Calculations on gaseous AlCl2(iPr-amd)⁻ (doublet, anion of: dichloro(N,N'-diisopropylacetamidinato)aluminium) with ωB97X-D3(BJ) (remark: the ion is at best metastable) yield a shortest Al–Cl bond length (central atom to ligand) of 2.167 Å, a maximum Al–Cl distance (central atom to ligand) of 2.180 Å, a distance from central Al to ligand N of 1.834 Å, a ∠Cl–Al–Cl of 105 degrees, a Cl-Al-N bond angle (min.) of 118 degrees and a ∠(Cl–Al–N)_max of 120 degrees.

With r2SCAN+rVV10, we obtain for a surface O atom (bonded to 3 W, and to Hf of the adsorbate; 0.1 Å above the adsorbate-free surface's top heavy atom; one of 2 alike) beside reacted HfCl4 (split into Cl3Hf (on O and W) and Cl (on W)) on W(110) surface with a 1/2 ML (2×1) oxygen overlayer in threefold sites (coverage 0.88 per nm²) (remark: other products may be lower) a min. O-W bond distance of 2.03 Å, a maximum bond distance r_max(O–W) of 2.29 Å and a substrate–adsorbate bond distance d(O–Hf) of 2.12 Å.

Calculations on interstitial O in orthorhombic Sb₂S₃ with DD-RSH-CAM yield a dNN(O–S) at q = +4 of 1.47 Å, a dNN(O–S) at q = 0 of 1.59 Å and a dNN(O–Sb) at q = -2 of 2.07 Å.

Calculations on the recoil ejection of F from the surface of fluorinated α-Al2O3(0001), with 5.1 terminal F and 5.1 bridging F per nm² (kick along the outward normal to the F atom, which has 3 F-Al bonds to the surface and lies 2.33 Å below the highest atom, 1.37 nm² cell at 0 K) with r²SCAN yield a mean F–Al anchoring bond length, pre-kick of 1.95 Å, an initial Bader charge of the F recoil atom of -0.92 e and a mean Bader charge on the bonded Al neighbors before the kick of 2.51 e.

With HSE, we obtain for an O vacancy near the interface of HfO2/SiO2 on Si(001) (model 2) (3.7 Å into the amorphous HfO2 from interface 3, the second interface of SiO2 with HfO2, at a site bonded to 3 Hf) (remark: one site in one model; one charge is only metastable; a lower structure may be missing; this method missed its lab check; includes rebonding) a mass-weighted structural difference between the equilibrium geometries in charge states +2 and +1 of 10.5 amu^½ Å.

Calculations on an O atom (bonded to 2 Si at 1.61 to 1.69 Å with an angle of 116°; 3.0 Å from the defect's centre; 0.4 Å into the amorphous SiO2 from the interface) at a Ge dangling bond (backed by two Si and one Ge) (charge -1; 1.0 Å into the Si0.75Ge0.25 from the interface) in a stack of SiO₂ on unstrained Si₀.₇₅Ge₀.₂₅(001) with PBEsol ΔSCF on HSE06 geometries (remark: atoms' shifts narrowly missed their lab check; one small model of the interface; the alloy is an ordered stand-in) yield a ΔEB(O 1s) referenced to the average line position inside the a-SiO₂ layer without the defect of -1.86 eV, an initial-state O 1s CLS vs. the mean line of the defect-free a-SiO₂ interior of -0.61 eV and a final-state relaxation component of the oxygen 1s photoemission shift from the average line inside the amorphous SiO₂ before the defect is introduced of -1.25 eV.

Calculations on Al(N(CH3)2)2(Me-amd) adsorbed on Al-terminated Ni2Al3(10-11) (Me-amd: N,N'-dimethylacetamidinate) with r2SCAN+rVV10//rev-vdW-DF2 (remark: the same calculation in rev-vdW-DF2 missed its lab check) yield a chemisorption or physisorption energy (negative if bound) of -3.42 eV and an E_form using solid Al and CH₄, NH₃ and H₂ gases as references of 4.34 eV.

Calculations on an extra Sb atom in amorphous SiBCN with 8% H (charge +4, Fermi level at mid-gap, mean over cells' lowest sites) with r²SCAN (remark: not checked against measurements; the glass is a bond-switching model; the guest binds to a flaw of the glass in some cells; the glass settled further in some cells) yield a solution energy relative to bulk Sb of 6.02 eV and a solution energy relative to an isolated Sb atom of 3.48 eV.

Calculations on untwisted (0°) bilayer GaSe under in-plane interlayer translation from AbbA BccB to AbbA CaaC (at +2% biaxial strain, sites lettered from the bottom, anions in capitals) with optB86b-vdW (remark: not checked against measurements; sensitive to the choice of valence shells) yield an interlayer BE of 18.54 meV Å⁻², an E_barrier for interlayer sliding of 16.64 meV per unit cell, an area-normalized sliding barrier of 1.297 meV Å⁻² and a maximum interfacial shear stress between the sliding layers of 293 MPa.

Calculations on a Ga atom (bonded to 4 O; 3.48 Å from the defect) at an O vacancy (charge 0; the missing O was bonded to 2 Ga and 1 Zn; nearest metals Ga at 1.2 Å, Ga at 1.7 Å, Zn at 2.7 Å, Ga at 3.1 Å and Zn at 3.3 Å) in amorphous GaZnO_x (Ga/Zn = 1/1) with HSE06 on r2SCAN geometries (remark: such values missed their lab check; a learned potential made the glass) yield a C_Q(⁷¹Ga) of 14.8 MHz.

Calculations on an In atom (bonded to 5 O; 3.66 Å from the defect) at an O vacancy holding one H (charge -1; as H on metal; the missing O was bonded to 2 In and 1 Ga; nearest metals Ga at 1.9 Å, In at 2.2 Å, In at 2.3 Å, In at 3.0 Å and In at 3.6 Å) in amorphous InGaO_x (In/Ga = 2/1) with LAK on r2SCAN geometries (remark: such values missed their lab check, which had only other elements; a learned potential made the glass; it may ionize in a larger cell; metals trap two of the electrons, and in HSE06 such forms are almost never as stable as charge +1; includes a lasting rearrangement of the glass) yield a ¹¹⁵In quadrupole coupling C_Q (eQV_zz/h) of -271 MHz.

Calculations on the recoil ejection of SiO from the surface of Si0.5Ge0.5(100)-(2×1), with one H on each dimer atom, then modified (added O: 6.5 per nm²) (kick along the outward normal to the group SiO as a whole with ligands that it shared with its neighbours, which has 2 Si-Si, 1 Si-Ge and 1 O-Si bonds to the surface and whose Si lies 3.56 Å below the highest atom, 1.22 nm² cell at 0 K, one trajectory after a recoil of 11.18 eV) with r2SCAN molecular dynamics yield a restoring force on SiO at 88.03 fs of 0.70 eV/Å, a restoring force on SiO at 106.03 fs of 0.74 eV/Å, a restoring force on SiO at 125.53 fs of 0.61 eV/Å, a restoring force on SiO at 148.03 fs of 0.11 eV/Å and a restoring force on SiO at 172.03 fs of 0.01 eV/Å.

Calculations on CHOH on I-precovered Mo(110) (5.3 I/nm²) (1.12 nm² cell) with r2SCAN+rVV10//rev-vdW-DF2 (remark: the same calculation in rev-vdW-DF2 missed its lab check on clean surfaces; an adsorbed state may be short-lived) yield an adsorption energy relative to that on the clean surface (positive = destabilized) of 0.68 eV.

With r²SCAN, we obtain for a freestanding 1.14-nm-thick (110)-oriented thin film of orthorhombic titanium silicide TiSi₂ (Cmcm, No. 63) (20 atomic layers, both faces Si-terminated and cut 0.40 Å above the next Si layer) (remark: not checked against measurements) a formation energy per atom relative to the bulk compound at 0 K (chemical potential of excess atoms taken from silicon in the diamond structure) of 0.291 eV atom⁻¹ and a surface energy per nominal area at 0 K (excess atoms referenced to diamond-cubic Si) of 1.87 J m-2.

Calculations on the reaction Si* + 4 Hhfac(g) → Si vacancy holding 4 H + Si(hfac)4(g) at a top Si atom (originally bonded to 4 O) on amorphous SiO₂ with 1.4 free OH groups per square nanometre (1.45 nm² cell) with HSE06-D3(BJ)//r2SCAN+rVV10 (remark: r2SCAN+rVV10 missed its lab check on which materials etch; a state may be metastable; another Si also takes a fifth neighbour, which the equation doesn't show; one patch of a glass that a learned potential made; the site is in a strained three-membered ring; the surface is metastable, as it has a lower form) yield an overall reaction energy per atom removed of -1.20 eV.

With r2SCAN+rVV10, we obtain for the etch step *InF3 + *O + HF(g) + HF(g) → *InF3-F + *O-H + HF(g) (HF splitting its H-F bond over InF3 and O, with a second HF as the proton's relay) on fluorinated Ia-3 In₂O₃(111) carrying 10.1 F per square nanometre (at a site with one In that starts bonded to O at 2.09, O at 2.17, O at 2.29, F at 2.11, F at 2.16 and F at 2.24 Å, 1.78 nm² cell) (remark: not checked against measurements; a surface atom is also pulled from its site; the surface has many forms, and lower ones may exist) an energy of reaction for infinitely separated reactants and products of -0.32 eV, a relative energy of the adsorbed product state (separated reactants = 0) of -0.80 eV and an energy required to desorb the volatile reaction product of 0.48 eV.

With r2SCAN with a full core hole, we obtain for an O atom (of a hydroxyl; neighbours Zn at 2.04 Å (which has 4 O), Zn at 2.13 Å (4 O), Zn at 2.17 Å (5 O); H at 0.975 Å; 0.97 Å from the defect) at interstitial H (charge +1; as a hydroxyl; nearest metals Zn at 2.4 Å, Zn at 2.4 Å, Zn at 2.5 Å, Zn at 2.8 Å and Zn at 2.8 Å) in amorphous InZnO_x (In/Zn = 1/5) (1 eV broadening, energy scale calibrated to ZnO's measured peak) (remark: such values missed their lab check; a learned potential made the glass) an oxygen K-edge XAS onset (0.25 Mb cross-section threshold) of 533.38 eV, a centre of gravity of the oxygen K-edge X-ray absorption spectrum over 528–548 eV of 539.10 eV, a position of the 1st of 3 absorption peaks at the O K edge of 536.1 eV, an absorption peak position E_peak at the O K edge (peak 2 of 3) of 538.6 eV and an energy of the 3rd of 3 peaks in the O K-edge XAS spectrum of 542.3 eV.

Calculations on interstitial H complexed with a vacancy on the O sublattice in A-La₂O₃ (charge -3, spin 1, on the O site with 4 La at a mean 2.39 Å, about C3v symmetry, nucleus: La with 7 O at 2.34 to 2.76 Å, 4.02 Å from the atom with the most spin, mean of 6 alike) with HSE (remark: hardly checked against measurements for such a metal; not fully relaxed; the orbital term is left out, and may be large; the isotropic part lacks core polarization) yield a smallest-magnitude principal value of the HFC tensor A(¹³⁹La) of 2.67 MHz, a principal ¹³⁹La hyperfine coupling of second-largest magnitude of 2.88 MHz and a lanthanum-139 principal hyperfine constant Azz (largest in magnitude) of 3.15 MHz.

With rev-vdW-DF2, we obtain for the band of the symmetric Ge-B stretch of BH2 bonded to two Ge (one mode per cell) at the reacting site after the step B2H6(g) → BH3* + BH3(g) (at two bonded surface atoms (bare Ge and bare Ge)) on otherwise hydrogen-terminated Si(110) surface (1.3 nm² cell) (remark: the product may have lower forms) an average length of the stretching bonds of 2.240 Å.

With TASK, we obtain for N on O's site near the interface of SiO2 on the polar faces of Al0.25Ga0.75N (1.3 Å into the amorphous SiO2 from interface 1, the metal face, (0001), of Al0.25Ga0.75N against SiO2, at a site bonded to 1 Ga + 2 Si) (remark: one site in one model; the same calculation in HSE06 missed its lab check) an effective U for charge state 0 of 1.79 eV.

With r2SCAN+rVV10, we obtain for the short-circuited IrO₂(100)/Pca2_1-Hf₀.₅Zr₀.₅O₂(001)/IrO₂(100) heterostructure with each electrode terminated by its O plane (8 cation planes thick, ordered alloy, rutile IrO2 strained to fit the film, abrupt single-domain model, polarization counted from cubic fluorite, with 1/2 N added for each outermost cation at its top interface, at the top electrode) (remark: this method missed its lab check; an electrode reconstructed; includes any change in the interface's bonding) a ΔφBn on switching P from pointing toward the electrode to pointing away from it of 0.24 eV and an effective screening length λ of 0.027 Å.

With GGA-PBEsol, we obtain for the band of the antisymmetric N-H stretch of weakly hydrogen-bonded NH2 bonded to Si (one mode per cell) at the reacting site before the step N-H* + B2H6 → N-B2H5* + H2 on β-Si₃N₄(0001) covered with NH₂ (6.0 nm⁻²) and NH (6.0 nm⁻²) (1.5 nm² cell) an average length of the stretching bonds of 1.023 Å.

With HSE, we obtain for a Si atom (bonded to 1 H at 1.62 Å, 2 Si at 2.33 to 2.34 Å and 2 Ge at 2.37 to 2.58 Å; bonded to the added H; 8.9 Å into the Si0.5Ge0.5 from the interface) at interstitial H (charge -1; 7.9 Å into the Si0.5Ge0.5 from the interface) in a stack of SiO₂/strained-Si₀.₅Ge₀.₅(001) (in-plane lattice constant of Si) (remark: one small model of the interface; the alloy is an ordered stand-in) a ground-state Si partial charge from intrinsic atomic orbitals of 0.13 e.

With transition-state theory on PBEsol, we obtain for a single Ir adatom at a B step (with a triangular microfacet) of Hf(0001) (remark: the same calculation in r2SCAN+rVV10 missed its lab check on barriers; the adatom is metastable, as it's lower once it enters or rearranges the surface) a per-path rate constant for hopping along the foot of the step at 25 °C of 6.5e+08 s⁻¹, a per-path rate constant for hopping along the foot of the step at 100 °C of 3.2e+09 s⁻¹, a per-path rate constant for hopping along the foot of the step at 250 °C of 2e+10 s⁻¹ and a per-path rate constant for hopping along the foot of the step at 400 °C of 5.4e+10 s⁻¹.